DD-r2SCAN predicts that a F<sub>O</sub>-V<sub>O</sub> pair in beta-Ga<sub>2</sub>O<sub>3</sub> (ground-state structure at each charge state q) (remark: the pair may not be bound; not checked against measurements) has a relaxation volume (charge +3, Fermi level at the valence band top) of 4.2 Å³, a relaxation volume (charge +3, Fermi level at the conduction band bottom) of 25.7 Å³, a slope of the formation energy with tensile biaxial strain in the (001) plane (charge +3, Fermi level at the valence band top) of 36 meV/% and a slope of the formation energy with tensile strain under uniaxial stress along [100] (charge +3, Fermi level at the valence band top) of 55 meV/%.
HSE predicts that interstitial Nb in diamond cubic Si [Fd-3m] (in its lowest form at each charge) has a relaxation volume (charge -1, Fermi level at the valence band top) of 4.5 Å³, a relaxation volume (charge -1, Fermi level at the conduction band bottom) of 7.4 Å³, a slope of the formation energy with tensile biaxial strain in the (001) plane (charge -1, Fermi level at the valence band top) of -35 meV/% and a slope of the formation energy with tensile strain under uniaxial stress along [110] (charge -1, Fermi level at the valence band top) of -16 meV/%.
r²SCAN predicts that a Cl<sub>i</sub> center in HfSi [Pnma] has a relaxation volume (192-site supercell) of 22.3 Å³, a distance from the defect atom to the nearest Hf atom of 2.36 Å and a Bader charge of the Cl defect atom of -1.08 e.
HSE gives an Al<sub>Ga</sub> center in InGaZnO<sub>4</sub> [P2/m] (ordered cations, ground-state configuration in each charge state) (remark: not checked against measurements) a relaxation volume (charge 0) of -3.6 Å³, a slope of the formation energy with tensile biaxial strain in the (001) plane (charge 0) of 20 meV/% and a slope of the formation energy with tensile strain under uniaxial stress along [100] (charge 0) of 5 meV/%.
r²SCAN predicts that off-center F on Ni's site in NiAl [Pm-3m] has a relaxation volume (216-site supercell) of 4.0 Å³, a distance from the defect atom to the nearest Al atom of 1.92 Å, a displacement of the F defect atom from the center of its site of 0.75 Å and a Bader charge of the F defect atom of -1.03 e.
r²SCAN predicts that a H<sub>i</sub> center in α-Al<sub>2</sub>O<sub>3</sub> [R-3c] (in the energetically most favorable arrangement on its migration route) (remark: not checked against measurements) has a relaxation volume (charge +1, Fermi level at the valence band top) of 3.2 Å³ and a relaxation volume (charge +1, Fermi level at the conduction band bottom) of 11.2 Å³.
HSE predicts that a F<sub>O</sub>-N<sub>O</sub> pair in argutite (GeO<sub>2</sub>) (ground-state structure at each charge state q) (remark: not checked against measurements) has a relaxation volume (charge +1, Fermi level at the valence band top) of 3.8 Å³ and a relaxation volume (charge +1, Fermi level at the conduction band bottom) of 12.3 Å³.
r²SCAN gives B on Al's site next to a vacancy of Al in wurtzite AlN [P63mc] (in the lowest form on its migration path) (remark: a rival form or path lies close; not checked against measurements) a relaxation volume (charge -3, Fermi level at the valence band top) of -3.1 Å³ and a relaxation volume (charge -3, Fermi level at the conduction band bottom) of -23.4 Å³.
GGA-PBEsol predicts that S on Sc's site in L12 Al3Sc [Pm-3m] (remark: not checked against measurements) has a relaxation volume of 6.1 Å³, a slope of the formation energy with tensile biaxial strain in the (001) plane (minimum over orientations) of -119 meV/%, a slope of the formation energy with tensile biaxial strain in the (001) plane (maximum over orientations) of -22 meV/%, a slope of the formation energy with tensile strain under uniaxial stress along [100] (minimum over orientations) of -49 meV/% and a slope of the formation energy with tensile strain under uniaxial stress along [100] (maximum over orientations) of 31 meV/%.
HSE gives a Ga<sub>Mg</sub> center in MgO (ground-state structure at each charge state q) (remark: not checked against measurements) a relaxation volume (charge +1, Fermi level at the valence band top) of -0.6 Å³, a relaxation volume (charge +1, Fermi level at the conduction band bottom) of 9.7 Å³, a slope of the formation energy with tensile biaxial strain in the (001) plane (charge +1, Fermi level at the valence band top) of 9 meV/% and a slope of the formation energy with tensile strain under uniaxial stress along [110] (charge +1, Fermi level at the valence band top) of 4 meV/%.
DD-r2SCAN gives a Fe<sub>Si</sub> center in α-quartz SiO<sub>2</sub> [P3<sub>2</sub>21] (ground-state structure at each charge state q) (remark: not checked against measurements) a relaxation volume (charge -1, Fermi level at the valence band top) of 14.9 Å³ and a relaxation volume (charge -1, Fermi level at the conduction band bottom) of -5.8 Å³.
r²SCAN gives a Ti<sub>Hf</sub>-F<sub>i</sub> pair in m-HfO<sub>2</sub> (ground-state structure at each charge state q) (remark: the pair may not be bound; not checked against measurements) a relaxation volume (charge -3, Fermi level at the valence band top) of 8.3 Å³ and a relaxation volume (charge -3, Fermi level at the conduction band bottom) of 5.7 Å³.
r2SCAN (VASP) predicts that Zr on Ge's site at the intrinsic stacking fault on (111) in Ge [Fd-3m] (charge 0) has a relaxation volume (far from the fault) of 5.5 Å³.
r²SCAN predicts that interstitial B in wurtzite GaN [P63mc] (in the lowest form on its migration path) (remark: a rival form or path lies close; not checked against measurements) has a relaxation volume (charge +3, Fermi level at the valence band top) of 13.4 Å³ and a relaxation volume (charge +3, Fermi level at the conduction band bottom) of 30.5 Å³.
GGA-PBEsol gives a Ni<sub>Pt</sub> center in Pt (remark: this method missed its lab check) a relaxation volume of -3.8 Å³, a slope of the formation energy with tensile biaxial strain in the (111) plane of 54 meV/% and a slope of the formation energy with tensile strain under uniaxial stress along [100] of 12 meV/%.
GGA-PBEsol gives Ag on Mo's site next to a vacancy of Mo in Mo [Im-3m] (in the lowest form on its migration path) (remark: this method missed its lab check) a relaxation volume of -5.2 Å³.